At the B3LYP-D4/C-PCM with no outer waters level, [Zn(C2O4)2(H2O)]2- in aqueous media (trigonal bipyramidal, singlet, ligand bound by 4 carboxyl O; ligand, in any protonation state: oxalate) shows a bond distance from zinc to the nearest carboxyl oxygen of the ligand of 2.031 angstrom, a longest Zn–O(carboxyl) bond length of 2.065 angstrom and a Zn–OH₂ distance of 2.096 angstrom.
At the PBEsol on HSE06 geometries level, sodium at the gallium position (Na_Ga) in wurtzite GaN (P63mc, hexagonal) (charge 0, spin 1, about Cs symmetry, nucleus: Ga with 4 N at 1.87 to 1.98 Å, 3.96 Å from the atom with the most spin) (remark: the isotropic part lacks core polarization) shows a ⁶⁹Ga isotropic hyperfine coupling of -14.6 MHz and an axial hyperfine coupling constant b of ⁶⁹Ga (with A∥ = a + 2b) of -0.14 MHz.
At the RPBE level, cubic C (Fd-3m, cubic) (fully relaxed (111)[1-10] shear deformation) shows a shear force per unit deformed area at 21% shear strain of 86.8 GPa, a shear force per unit deformed area at 24.5% shear strain of 94.8 GPa, a shear force per unit deformed area at 28% shear strain of 99.6 GPa, a shear force per unit deformed area at 28.9% shear strain of 99.8 GPa, a shear force per unit deformed area at 29.8% shear strain of 99.3 GPa and a shear force per unit deformed area at 30.6% shear strain of 96.8 GPa.
According to HSE06-D3//r2SCAN+rVV10, SiH4 adsorbed on bare Ge(111), with adatoms and rest atoms (2×2) (coverage 0.60 per nm², intact) (remark: the same calculation in r2SCAN+rVV10 missed its lab check) has an Ead (negative values indicate attraction to the surface) of -0.37 eV.
At the harmonic transition-state theory on RPBE//rev-vdW-DF2 level, the loss of one H atom from adsorbed CH3CH to the W(110) surface, leaving CH2CH* and H* shows a log10 of the forward rate constant in s⁻¹ at 200 °C of 11.7, a log10 of the forward rate constant in s⁻¹ at 300 °C of 11.9, a log10 of the forward rate constant in s⁻¹ at 400 °C of 12.1 and a log10 of the site-normalized backward rate constant in s⁻¹ at unit coverages, 300 °C of 4.7.
At the transition-state theory with Eckart tunneling on CCSD(T)//ωB97X-D3(BJ) level, the protonolysis reaction TiBr4(g) + HI(g) → TiBr3I(g) + HBr(g) (remark: the same calculation in ωB97M-V missed its lab check on rates; its basis overbinds saddles with such heavy atoms, so the barrier is probably too low) shows a log10 k_HPL at 100 °C (k in cm³/molecule/s) of -21.6, a log10 k_HPL at 200 °C (k in cm³/molecule/s) of -19.6, a log10 k_HPL at 300 °C (k in cm³/molecule/s) of -18.2 and a log10 k_HPL at 400 °C (k in cm³/molecule/s) of -17.3.
According to transition-state theory with Eckart tunneling on ωB97M-V//ωB97X-D3(BJ), the homogeneous gas reaction in which TiCl4 and Al(C2H5)3 swap ligands to yield Ti(C2H5)Cl3 and Al(C2H5)2Cl (remark: not checked against measurements; overstated, as the saddle lies below the reactants) has a log10 k_HPL at 100 °C (k in cm³/molecule/s) of -13.3, a log10 k_HPL at 200 °C (k in cm³/molecule/s) of -13.7, a log10 k_HPL at 300 °C (k in cm³/molecule/s) of -14.0 and a log10 k_HPL at 400 °C (k in cm³/molecule/s) of -14.1.
According to binary-encounter-Bethe (BEB) theory on Hartree-Fock orbitals with an ωB97M-V threshold, gaseous HfClBr2 (name: dibromochlorohafnium) (remark: not checked against measurements; Hartree-Fock's electronic state may differ from DFT's) has a total electron-impact ionization cross section at 50 eV of 14.3 Å², a total electron-impact ionization cross section at 70 eV of 14.7 Å², a total electron-impact ionization cross section at 100 eV of 13.8 Å², a total electron-impact ionization cross section at 200 eV of 10.5 Å², a total electron-impact ionization cross section at 500 eV of 5.99 Å² and a total electron-impact ionization cross section at 1000 eV of 3.58 Å².
According to B2GP-PLYP-D3(BJ)//ωB97X-D3(BJ), the gas-phase DEA reaction InH2I + e⁻ → InH2⁻ + I (remark: not checked against measurements) has a thermodynamic threshold energy at 0 K of 1.78 eV.
At the r2SCAN-D4//ωB97X-D3(BJ) level, ion-pair production in the gas phase (e + B(OH)3 → B(OH)2⁺ + OH⁻ + e) (remark: not checked against measurements) shows a thermodynamic threshold energy at 0 K of 11.33 eV.
At the r2SCAN+rVV10 level, an N atom (in C6H18N3Ti; bonded to 2 C and Ti; one of 2 alike) of the adsorbed product of the step Ti(NMe2)4 → Ti(NMe2)3* + NMe2* on Ru(0001) with one hcp-bound O atom per four top-layer Ru atoms (2×2 periodicity) (coverage = 0.99/nm2) (remark: the product may have lower forms) shows a distance from N to its nearest bonded C neighbour of 1.44 angstrom, a longest N–C bond length of 1.45 angstrom, a N–Ti bond length of 1.93 angstrom and a height h above the top non-H atom of the adsorbate-free slab of 3.0 angstrom.
At the r2SCAN + a Boltzmann size-effect model level, tetragonal LuPd2Si2 (I4/mmm, tetragonal) ((001) single crystal, in-plane transport perpendicular to [100], fully diffuse surface scattering (p = 0)) (remark: not checked against measurements; its bulk resistivity comes from a calculation that missed its lab check) shows a ρ(295 K) of a square wire, w = h = 5 nm of 56.9 micro-ohm cm, a ρ(295 K) of a square wire, w = h = 10 nm of 39.1 micro-ohm cm and a ρ(295 K) of a square wire, w = h = 20 nm of 30.2 micro-ohm cm.
At the CCSD(T)//ωB97X-D3(BJ) level, the gas-phase dissociative electron attachment e⁻ + SiCl2(OMe) → SiCl(OMe)⁻ + Cl (remark: not checked against measurements) shows a thermodynamic threshold energy at 0 K of 2.23 eV.
At the r2SCAN level, an O atom (bonded to 4 Zn; 3.34 Å from the defect) at an O vacancy (charge 0; the missing O was bonded to 1 Ga and 3 Zn; nearest metals Ga at 1.6 Å, Zn at 1.6 Å, Zn at 1.9 Å, Zn at 2.5 Å and Zn at 3.3 Å) in amorphous indium gallium zinc oxide with an atomic ratio of In:Ga:Zn = 1:3:6 (remark: such values missed their lab check; a learned potential made the glass) shows a ¹⁷O C_Q of -1.03 MHz and a ηQ of 0.65.
According to r2SCAN, an O atom (neighbours Zn at 1.98 Å (which has 4 O), Ga at 2.00 Å (3 O), Zn at 2.06 Å (4 O), Zn at 2.31 Å (4 O); 4.35 Å from the defect) at an O vacancy holding one H (charge 0; as H on metal; the missing O was bonded to 1 Ga and 3 Zn; nearest metals Zn at 1.7 Å, Zn at 1.9 Å, Zn at 2.3 Å, Ga at 2.7 Å and Zn at 3.3 Å) in amorphous gallium-zinc oxide (1:2 Ga:Zn) (remark: not checked against measurements; a learned potential made the glass; this form is never the stable one in HSE06) has a ¹⁷O Fermi contact term of -146 MHz, an oxygen-17 principal hyperfine parameter A of smallest magnitude of -128 MHz, a principal ¹⁷O hyperfine coupling constant of intermediate magnitude of -129 MHz and an oxygen-17 principal hyperfine parameter A of largest magnitude of -181 MHz.
According to PBEsol on r2SCAN+rVV10 geometries, a shorted capacitor of polar (Pca21) Hf0.5Zr0.5O2 (111) between Ru(0001) electrodes (6 cation planes thick, ordered alloy, hcp Ru strained to fit the film, abrupt single-domain model, polarization counted from cubic fluorite, with 1/2 H added for each outermost cation at its top interface) (remark: not checked against measurements) has a change in mean electron barrier of both interfaces on polarization reversal (Pup − P_down) of -0.06 eV and an energy asymmetry between the polar states, E(Pup) − E(P_down) of -0.20 J/m2.
According to harmonic transition-state theory on r2SCAN+rVV10//rev-vdW-DF2, the loss of one H atom from adsorbed CH2NH2 to the Co(0001) surface, leaving CHNH2* and H* (remark: the same calculation in rev-vdW-DF2 missed its lab check on barriers) has a log10 of the forward rate constant in s⁻¹ at 200 °C of 6.3, a log10 of the forward rate constant in s⁻¹ at 300 °C of 7.4, a log10 of the forward rate constant in s⁻¹ at 400 °C of 8.2 and a log10 of the site-normalized backward rate constant in s⁻¹ at unit coverages, 300 °C of 6.5.
According to RPA@PBEsol//r2SCAN+rVV10, TiCl4 adsorbed on bare hexagonal La2O3(0001) (coverage 0.83 per nm², intact) (remark: not checked against measurements) has an Ead (negative values indicate attraction to the surface) of -2.63 eV.
At the optB88-vdW//rev-vdW-DF2 level, RuHCl(CO)3* → RuCl(CO)3* + H* on the Al-terminated RuAl(100) surface (remark: this method puts whole depositions too far uphill) shows a surface reaction energy ΔE, each adsorbate in its own cell of -0.04 eV.
According to CCSD(T)//ωB97X-D3(BJ), gaseous SF5 (name: sulfur pentafluoride) (remark: not checked against measurements) has an IE_v of 11.53 eV, an EA_v of 2.40 eV and a negative-ion vertical detachment energy of 5.31 eV.
At the harmonic transition-state theory on r2SCAN+rVV10//rev-vdW-DF2 level, the reaction Al(CH3)3Br* + TiBr3* → Al(CH3)2Br* + Ti(CH3)Br3* on Al-terminated Al3Ti(110) (remark: the same calculation in rev-vdW-DF2 missed its lab check on barriers; may include the slab's own magnetism; the program warned about an electronic state; close to its periodic image, so may depend on the cell's size; the saddle is only one stage's, and another may be higher; DFT didn't follow the whole path) shows a log10(kf/s⁻¹) at 200 °C, per site at unit coverages of 9.6, a log10(kf/s⁻¹) at 300 °C, per site at unit coverages of 9.9 and a log10(kf/s⁻¹) at 400 °C, per site at unit coverages of 10.1.
According to ωB97M-V//PBE0-D3(BJ), the gas-phase reaction BH2N(C(CH3)(NCH3))(CH3) → CH3NC(CH3)NCH2 + BH3 (remark: not checked against measurements) has a ΔH_rxn at 298 K of 265.9 kJ mol⁻¹.
According to ωB97M-V//ωB97X-D3(BJ), gas-phase cleavage of Mg(NCO)2⁺ into Mg(NCO) and NCO with charge retention on NCO (remark: not checked against measurements) has an energy of dissociation at 0 K of 5.88 eV.
According to rev-vdW-DF2, *Ni(CH2CHCH2)2 + *O → *Ni(CH2CHCH2)(CH2CHCH) + *OH on Ni(111) (remark: this method missed its lab check) has a barrier height from the separately adsorbed reactants of 1.07 eV.
At the r2SCAN on HSE06 geometries level, a zinc vacancy complexed with fluorine at the oxygen position (V_Zn–F_O) in B4 ZnO (charge +1, spin 1, about Cs symmetry, nucleus: Zn with 4 O at 1.94 to 2.00 Å, 2.0 Å from the atom with the most spin, mean of 2 alike) (remark: the isotropic part lacks core polarization) shows a ⁶⁷Zn isotropic hyperfine interaction A_iso of -9.79 MHz and an axial component (A∥ − A_iso)/2 of the ⁶⁷Zn hyperfine tensor of -1.01 MHz.
At the ωB97M-V//ωB97X-D3(BJ) level, the gas-phase abstraction Ru(dmbd)(CO)3 + NH2 → Ru(CH3C(CH2)C(CH2)CH2)(CO)3 + NH3 (dmbd: 2,3-dimethylbutadiene) (remark: this method missed its lab check on activation energies) shows a Δ‡H at 298 K (doublet PES, referenced to separated reactants) of 26.4 kJ mol⁻¹.
At the HSE06 level, LuPdIn (P-62m) (r2SCAN structure) shows a ρλ along the a axis at constant λ of 23.8 ×10⁻¹⁶ Ω m², a ρλ along the c axis at constant λ of 9.29 ×10⁻¹⁶ Ω m² and a ratio λ/⟨σ⟩ of mean free path to direction-averaged conductivity (constant λ) of 15.7 ×10⁻¹⁶ Ω m².
At the r2SCAN+rVV10 level, SiH2(NHtBu)2 adsorbed on hydroxylated monoclinic HfO2(-111), with 2.3 terminal OH and 2.3 bridging OH per nm² (molecular adsorbate, areal density 0.76 nm⁻²) shows an adsorbate charge state from Bader charge analysis (net charge, electron gain negative) of 0.22 e and a vacuum energy level shift on adsorption of -0.44 eV.
At the LC-ωPBE-D3(BJ)/SMD//B3LYP-D4 level, the reaction in water in which HO2⁻ retains its O–O bond while cleaving the Si–O bond of a Si(OSiH3)F2-OSiH3 cluster used to model SiO2 (with 3 extra explicit water molecules and 1 M etchant, via an associative route) (remark: this method missed its lab check; no saddle was found, so a constrained structure stands in for it) shows a ΔG‡(TS1) vs. separated reactants (Si–O formation, 25 °C) of 30.6 kJ mol⁻¹.
At the harmonic transition-state theory on r2SCAN+rVV10//rev-vdW-DF2 level, the TiF4* + AlI3* ⟶ AlFI3* + TiF3* step at the Al-terminated γ-TiAl (110) slab (remark: the same calculation in rev-vdW-DF2 missed its lab check on barriers; the energy of spin polarization is rev-vdW-DF2's; the slab's lower magnetic state isn't used; a reactant or product has no intact minimum) shows a log10 of the site-normalized backward rate constant in s⁻¹ at unit coverages, 300 °C of 2.5.
At the r2SCAN+rVV10//rev-vdW-DF2 level, the surface reaction CHNH_ads → CNH_ads + H_ads on IrAl(110), Al/Ir termination (remark: the same calculation in rev-vdW-DF2 missed its lab check) shows an activation energy (Ea) relative to the adsorbed reactant state of 1.17 eV.
At the unimolecular rate theory on ωB97M-V//PBE0-D3(BJ) level, gaseous SiF2(CH3)2 (10 Pa in a N2 background of 100 Pa) (remark: this method missed its lab check on main-group rates; faster routes may be missing) shows a common logarithm of the upper bound to the total one-step unimolecular thermal decomposition rate in s⁻¹ at 100 °C of -37.2, a common logarithm of the upper bound to the total one-step unimolecular thermal decomposition rate in s⁻¹ at 200 °C of -26.2, a common logarithm of the upper bound to the total one-step unimolecular thermal decomposition rate in s⁻¹ at 300 °C of -18.9, a common logarithm of the upper bound to the total one-step unimolecular thermal decomposition rate in s⁻¹ at 400 °C of -13.5 and a temperature where the upper bound to the summed rate of one-step unimolecular decomposition pathways equals 0.01 s⁻¹ of 780 °C.